Simulation summary

r2SCAN+rVV10 gives tetragonal YSi₂(101)/scheelite-type ZrGeO₄(103) (remark: this method failed a lab check: work of separation) a work of separation of 2.65 J/m².
HSE06 with r2SCAN's spin-orbit shift predicts that ZrSe₃/HfNBr bilayer has a calculated lower sheet's gap of 2.97 eV and a calculated upper sheet's gap of 1.22 eV.
r2SCAN+rVV10 predicts that Fm-3m TiN(100) on R-3c LaAlO3(11-20) (remark: this method failed a lab check: work of separation) has a work of separation of 1.30 J/m².
r2SCAN+rVV10 with HSE06 band edges gives I4/mmm TaNi2(001) on I-42d AgGaS2(110) (remark: this method failed a lab check: a barrier's change between two metals on one substrate) an electron barrier of 0.350 eV and a hole barrier of 1.92 eV.